Calculated properties

crystal & symmetry & system & experimental value & method & ΔE$_f$ [eV/atom] \\
\hline
GaCoThH$_2$ & P6$_3$/mmc & - & - & DFT-PBEsol & -0.57 \\
AlGaMgO$_4$ & Imma & - & - & DFT-r2SCAN & -2.78 \\
Sc2HfN3 & P-3m1 & - & - & r2SCAN+rVV10 & -2.23 \\
InRbO$_2$ & Pbca & - & - & DFT-HSE06 & -1.50 \\
NbRaO$_3$ & P6$_3$/mmc & - & - & r2SCAN+rVV10 & -3.04 \\
C15 Ir$_2$Yb & - & - & - & DFT-r2SCAN & -0.70 \\
Sn$_7$Zn$_{16}$PbO$_{32}$ & C2/m & - & - & r2SCANh & -1.68 \\
InPO$_4$ & Pnma & - & - & DFT-r2SCAN & -2.25 \\
CdLiKTe$_2$ & Cmc2$_1$ & - & - & r2SCAN+rVV10 & -0.96 \\
PbTlZr$_{16}$C$_8$Te$_6$ & Amm2 & - & - & DFT-PBEsol & -0.92 \\
As$_{17}$H$_9$S$_{19}$ & P1 & - & - & r2SCAN+rVV10 & -0.13 \\
Nb$_2$TiHfC$_4$ & P2/m & - & - & DFT-r2SCAN & -0.84 \\
UB$_6$O$_{12}$ & R$\bar{3}$ & - & - & DFT-r2SCAN & -2.60 \\
Ba2SrLa2Cu2Ti3O15 & Pc & - & - & r2SCAN+U & -2.98 \\
HfSb & Cmcm & - & - & DFT-r2SCAN & -0.41 \\
GaCa & I4$_1$/amd & - & - & DFT-r2SCAN & -0.53 \\
BeCu$_{15}$B$_{16}$PSe$_{31}$ & P1 & - & - & r2SCANh & -0.23 \\
Mo$_3$Hf$_{12}$C$_{14}$ & Cm & spin-restricted & - & DFT-r2SCAN & -0.86 \\
Zn$_3$N$_2$ & Ia$\bar{3}$ & spin-restricted & Zn3N2 (cubic D5_3 type, Ia-3): formation enthalpy -22.2 kJ/mol, or -0.046 eV/atom (298 K) & DFT-r2SCAN & -0.03 \\
ThLaC$_2$ & R$\bar{3}$m & - & - & r2SCAN+rVV10 & -0.14 \\
Ta$_2$SrAs$_2$O$_9$ & R$\bar{3}$m & - & - & DFT-r2SCAN & -2.51 \\
MnCo$_2$Sb & Cmcm & - & - & DFT-r2SCAN & -0.08 \\
Au$_3$Os$_4$Hf$_6$ & I4/mmm & - & - & DFT-r2SCAN & -0.64 \\
Sr2Sc2O5 & Cmcm & - & - & PBE0 & -3.27 \\